crystal; case; method; remark; result
ligand-transfer intermediate in the gas-phase reaction TaF5 + AlH(CH3)2 → TaHF4 + Al(CH3)2F; singlet, both breaking and forming bonds present; ωB97X-D3(BJ); -; "d(Ta–F) for the bond broken by the reaction 2.07 Å; bond order (Mayer) of the Ta–F bond broken on going from reactants to products 0.49; d(Al–H) for the bond broken by the reaction 1.76 Å; bond order (Mayer) of the Al–H bond broken on going from reactants to products 0.36; d(Ta–H) for the bond formed by the reaction 1.92 Å; Ta-H Mayer bond order (bond formed by the reaction) 0.58"
gaseous TaF2; name: tantalum difluoride; ωB97X-D3(BJ); a ground state's spin is unsure; "distance from central Ta to ligand F 1.890 Å; F–Ta–F valence angle 180 °"